Compound	Space group	System	Theory	Result
V₃CP	Cmcm, No. 63	+1% biaxial strain in the (001) plane	r²SCAN	maximum first-shell V–neighbour separation r_max 2.084 Å; out-of-plane strain normal to (001) -0.802 %
NaLiV₂Se₃S	C2/m, No. 12	-1.5% biaxial strain in the (001) plane	HSE06	maximum first-shell V–neighbour separation r_max 2.499 Å; out-of-plane strain normal to (001) 0.725 %
YScTi₂V₂Ir₄	C222, No. 21	-	r²SCAN	maximum first-shell V–neighbour separation r_max 2.479 Å
VPd₄Au₃	Fmmm, No. 69	-3% biaxial strain in the (001) plane	r²SCAN	maximum first-shell V–neighbour separation r_max 2.761 Å
V₂NiAl₂B₂	Cmmm, No. 65	-	r²SCAN	maximum first-shell V–neighbour separation r_max 2.229 Å
Nb3V	Cmcm	-1% uniaxial strain along [001]	r²SCAN	maximum first-shell V–neighbour separation r_max 3.322 Å; mean lateral strain ε_lat 0.377 %